Computed values

Y_In (site 2 of 7) in monoclinic indium aluminum nitride In₇AlN₈ (Pm, no. 6) (1 in 14) was studied in PBE, where its lattice constant a equals 6.132 Å, its lattice constant b equals 3.533 Å, its lattice constant c equals 11.43 Å, its doped-site bond distance d_avg, averaged over the 4 nearest neighbours equals 2.225 Å and its lattice volume change on a per-atom basis equals 0.896 %.

orthorhombic hafnium tantalum niobium carbide HfTaNbC₃ (Imm2, no. 44) was studied in r2SCAN, where its lattice constant a equals 3.197 Å, its lattice constant b equals 4.524 Å, its lattice constant c equals 9.591 Å, its crystallographic density Dx equals 11.69 g/cm³, its mean nearest-neighbor separation equals 2.248 Å and its minimum interatomic distance equals 2.233 Å.

Within PBE, Pb_Al (site 2 of 2) in monoclinic scandium aluminum nitride ScAlN₂ (C2/m, no. 12) (1 in 6) is found to have a lattice constant a of 16.49 Å, a lattice constant b of 3.122 Å, a lattice constant c of 5.415 Å, a doped-site bond distance d_avg, averaged over the 6 nearest neighbours of 2.390 Å and a lattice volume change on a per-atom basis of 7.850 %.

Within PBEsol, As_Si (site 6 of 8) in orthorhombic Ge₃Si₄ (Imm2, no. 44) (1 in 16) is found to have a lattice constant a of 3.938 Å, a lattice constant b of 3.922 Å, a lattice constant c of 38.65 Å, a doped-site bond distance d_avg, averaged over the 4 nearest neighbours of 2.442 Å and a lattice volume change on a per-atom basis of 0.306 %.

Within PBEsol, tetragonal intermetallic TiWAl₆ (P4/mmm, no. 123) is found to have a lattice constant a of 3.792 Å, a lattice constant c of 8.391 Å, a crystallographic density Dx of 5.417 g/cm³, a mean nearest-neighbor separation of 2.681 Å and a mean bond length at the Ti site for 12-fold coordination of 2.775 Å.

Within PBE+D3(BJ), Cl substituting for Se (next to 3 Nb) in NbWS2Se2 (P3m1) (25% Cl) is found to have a lattice constant a of 3.259 Å, a lattice constant c of 12.38 Å, a doped-site bond distance d_avg, averaged over the 3 nearest neighbours of 2.519 Å and a lattice volume change on a per-atom basis of -1.381 %.

tetragonal intermetallic W₂NiCuAl₄ (P4/mmm, no. 123) was studied in PBEsol, where its lattice constant a equals 3.806 Å and its lattice constant c equals 7.645 Å.

Cl substituting for Se in PbSnSSe (Pmm2) (1 in 8) was studied in PBE, where its lattice constant a equals 4.246 Å, its lattice constant b equals 6.065 Å, its lattice constant c equals 4.409 Å, its doped-site bond distance d_avg, averaged over the 6 nearest neighbours equals 3.140 Å and its lattice volume change on a per-atom basis equals 0.449 %.